Simulation summary

tetragonal Zn4ThSrSi4 in P4/mmm, No. 123 by r2SCAN+rVV10 → bulk modulus 78 GPa